First-principles data

HSE06 gives an O vacancy (charge +1; the missing O was bonded to 2 In, 1 Ga and 1 Zn; nearest metals Ga at 1.8 Å, In at 2.0 Å, Zn at 2.4 Å, In at 2.7 Å and In at 3.6 Å) in a-InGaZnO (In:Ga:Zn = 5:1:6) (remark: not checked against measurements; a learned potential made the glass) an energy above the average of the two neighbouring charge states (positive values indicate a form that is never stable) of 0.86 eV.
r2SCAN predicts that an O atom (bonded to 1 In, 1 Ga and 1 Zn; 3.28 Å from the defect) at an O vacancy holding two H (charge 0; as two H on metals; the missing O was bonded to 2 In and 1 Zn; nearest metals In at 2.0 Å, Zn at 2.3 Å, In at 2.4 Å, Ga at 2.8 Å and Ga at 3.4 Å) in a-InGaZnO (In:Ga:Zn = 3:2:1) (remark: such values missed their lab check; a learned potential made the glass) has an electric quadrupole coupling constant C_Q of the O-17 nucleus of -5.21 MHz and a η_Q of 0.79.
r2SCAN on r2SCAN+rVV10 geometries predicts that the reaction Si-O + NH3 → Si-NH2 + H-O of one molecule with one Si-O bond in Al2SiO5 glass (one reaction site chosen for a low transition state: 1.57 Å bond, attacked Si 4-fold coordinated by O, leaving O linked to 1 Si and 1 Al at 147° from the bond) (remark: barely checked against measurements; a learned potential made the glass; other bonds change too; probably about 0.2 eV too low, to judge by coupled cluster on molecules; the search is unsure in glasses with a metal; the attacked bond doesn't fully break) has a TS energy (relative to the isolated molecule and bare glass) of 0.95 eV.
rev-vdW-DF2 predicts that an ordered monolayer of the carboxylic acid C19H38O2 (R-COOH → RCOO* + H*, R = octadecyl, H* on a surface anion) on bare (-111)-oriented monoclinic HfO2 surface (packing density 2.29 molecules/nm², 1 per supercell) (remark: not checked against measurements) has a ΔE_rxn per molecule (vs uncoated surface + gas, negative if favourable) of -3.89 eV and a ΔE_rxn per unit area (vs uncoated surface + gas, negative if exothermic) of -8.9 eV/nm².
HSE06 gives a V_O defect in the TiN(001)–a-ZrO2–TiN(001) sandwich (interface 2, 2.3 Å from the electrode's outermost plane, site bonded to 1 Ti and 3 Zr, 8.6×10¹³ /cm²) (remark: one site in one model; the defect moves or rebonds away from this site) an electron transfer to the electrode from the defect (QTAIM/Bader), number of electrons of 1.71.
r2SCAN predicts that Rh dissolved interstitially in amorphous silicon nitride SiN:H with 20% H (total cell charge +1, mean over cells of the lowest-energy site) (remark: the glass is a bond-switching model) has a Bader effective charge of Rh, positive for electron loss of -0.21 e and a total spin moment of the cell of 0 μB.
optB88-vdW//r2SCAN+rVV10 gives the reaction O-H* + HfCl4 → O-HfCl3* + HCl on OH-terminated 4H-SiC(0001) (one OH per surface Si atom) (surface cell area 0.98 nm²) (remark: r2SCAN+rVV10 missed its lab check on barriers; an unconfirmed saddle; on the hexagonally stacked one of this polytype's two terraces) an activation barrier relative to the adsorbed state of 0.26 eV and a transition-state energy relative to the separated reactants of -0.80 eV.
r2SCAN predicts that an In atom (neighbours O at 2.12, 2.14, 2.15 and 2.37 Å; nearest metal Zn at 3.15 Å; 3.22 Å from the defect) with the most spin in its sphere at an O vacancy holding one H (charge 0; as H on metal; the missing O was bonded to 1 In, 1 Ga and 1 Zn; nearest metals Zn at 1.8 Å, In at 2.4 Å, Ga at 2.8 Å, In at 3.2 Å and Zn at 3.4 Å) in amorphous InGaZnO4 of low density (5.53 g/cm³) (remark: not checked against measurements; a learned potential made the glass; it may ionize in a larger cell; this method's Ga and In couplings were 30 to 70% too small in two measured radicals; the isotropic part lacks core polarization; this form is never the stable one in HSE06) has an a_iso(¹¹⁵In) of 5581 MHz, a principal hyperfine parameter A_ii of ¹¹⁵In (smallest in magnitude) of 5501 MHz, a ¹¹⁵In hyperfine coupling tensor principal component (intermediate in magnitude) of 5504 MHz and an A_max(¹¹⁵In) (hyperfine principal value of largest magnitude) of 5737 MHz.
PBE0-D3(BJ)//ωB97X-D3(BJ) gives the gas-phase dissociative ionization e⁻ + GaMe(NMe3) → Ga(NMe3)⁺ + CH3 + 2 e⁻ (remark: not checked against measurements) an E_th (thermochemical, 0 K) of 7.29 eV.
HSE06-D3(BJ)//r2SCAN+rVV10 with a ωB97M-V cluster correction predicts that the etch step (*O)3SiH + H2O(g) → (*O)3Si(OH) + H2(g) (H2O replacing H) on hydroxylated (101) face of α-cristobalite (SiO2) bearing 4.9 Q³ silanols per nm² (cell area 1.63 nm²) (remark: not checked against measurements) has an initial-state adsorption energy E_ad (negative for binding) of -0.71 eV, a reaction energy from separated reactants to separated products of -1.09 eV, an energy change on forming the adsorbed products from the separated reactants of -1.16 eV and an E_des of the gaseous product of 0.08 eV.
rev-vdW-DF2 gives the surface step MoCl4* + Al* → MoCl3* + AlCl* on the (111) face of molybdenum (remark: this method missed its lab check; only an estimate, as no saddle converged) an activation energy relative to the separately adsorbed reactants of 0.66 eV.
ωB97X-D3(BJ) predicts that gaseous ZrCl3(NMe2)⁻ (doublet, anion of: trichloro(dimethylamido)zirconium) has a zero-point energy of 2.291 eV.
r2SCAN predicts that a free-standing 0.72 nm thick (100) film of NiAl (Pm-3m) (5 atomic layers, both faces Al-terminated, with 6.1 H atoms/nm² adsorbed in an ordered layer on the top face) has a separation of atomic planes 1 and 2 from the top after relaxation of 1.348 Å, a separation of atomic planes 2 and 3 from the top after relaxation of 1.494 Å and a separation of atomic planes 3 and 4 from the top after relaxation of 1.492 Å.
ωB97X-D3(BJ) predicts that the reactant complex of the gas-phase oxidative addition Ru(tmm)(CO)2 + CH3OH → RuH(CH3O)(tmm)(CO)2 (singlet; tmm: trimethylenemethane) has a scissile O–H bond distance of 0.96 Å, a Mayer bond order (MBO) of the O–H bond cleaved during the reaction of 0.95, a Ru–O separation for the bond created by the reaction of 2.25 Å, a bond order (Mayer) of the Ru–O bond formed on going from reactants to products of 0.23, a Ru–H separation for the bond created by the reaction of 2.66 Å and a bond order (Mayer) of the Ru–H bond formed on going from reactants to products of 0.02.
RPBE on r2SCAN+rVV10 geometries predicts that one Ti atom adsorbed on 2% biaxially tensile-strained free-standing pristine monolayer 1H-MoS2 (remark: the same calculation in r2SCAN+rVV10 missed its lab check) has a binding strength at the deepest site, measured from the isolated atom (positive if bound) of 2.11 eV and a ΔE_TS for atom permeation, referenced to the gas-phase atom of -0.95 eV.
r2SCAN+rVV10 predicts that the etch step *RuCl + *Cl → RuCl2(g) (the Ru is an adatom, and takes Cl from the terrace) on Ru(0001) with a terrace Cl coverage of 4.0 nm⁻² (1.01 nm² supercell) (remark: not checked against measurements; a higher saddle may lie on the way) has a kinetic barrier of 0.51 eV.